Computed values

Task: estimate the r2SCAN+rVV10 result for a single Ir adatom on Cu(100) under 1.5% of biaxial tension.
Answer: distance to the nearest Cu atom (at the easiest hop's saddle) 2.30 Å, height above the clean surface's outermost atom (at the easiest hop's saddle) 1.60 Å, Bader charge (at the easiest hop's saddle) -0.41 e and magnitude of its Hirshfeld spin moment (at the easiest hop's saddle) 1.24 μB